First-principles data

Rb3InP2 in Ibam, orthorhombic
functional: DFT (PBEsol)
CBM effective mass: 0.14 m_0

Sc2In2AlN5 in R3m
functional: mTASK
CBM effective mass: 0.63 m_0

Sr2LaNbO6 in C2/m, monoclinic
functional: DFT (r2SCAN)
remark: doubtful
CBM effective mass: 0.93 m_0

Mg6SeSTe4 in C2/m, monoclinic
functional: DFT (PBEsol)
remark: doubtful
CBM effective mass: 0.24 m_0

Cs2HfF6 in Fm-3m
functional: rSCAN
CBM effective mass: 0.51 m_0

Al4PAsSb2 in Pmm2
functional: DFT (r2SCAN)
remark: doubtful
CBM effective mass: 0.35 m_0

PbHgS2 in Pmc21, orthorhombic
functional: DFT (LDA)
CBM effective mass: 0.50 m_0

ordered Na0.5Rb0.5BiTe2 in C2, monoclinic
functional: PBEsol+D3(BJ)
CBM effective mass: 0.21 m_0